Computed values

We ran rev-vdW-DF2 on adsorbed CH2CHC on Ir(111) and found that its shortest bond from adsorbate C to surface Ir is 1.99 Å, its longest C-C bond length within the adsorbate is 1.50 Å and its C-H bond length within the adsorbate is 1.10 Å.